Simulation summary

Task: estimate the r2SCAN result for Pb3 Ti5 (space group Cmcm).
Answer: energy of formation -0.10 eV per atom

Q: What does r2SCAN+rVV10 give for O5 Si1 Sr3 (space group P4/ncc) (NM calculation)?
A: The energy of formation is -3.29 eV per atom.

Task: estimate the rev-vdW-DF2 result for Mo1 Nb3 Se8 (space group Pm).
Answer: energy of formation -0.82 eV per atom

Q: What does r2SCAN give for N1 P3 Sr6 (space group R-3)?
A: The energy of formation is -1.11 eV per atom.